La$_5$Ag (space group P4/mmm), +2% biaxial strain in the (110) plane | HSE (remark: without LO-TO splitting) | maximum zone-center phonon frequency (no LO-TO splitting) 95 1/cm
Sr$_3$Lu$_2$Ag$_2$O$_5$Se$_2$ (space group I4/mmm), on the lattice of Sr3Sc2Ag2O5Se2 | HSE | computed E$_g$^dir 2.351 eV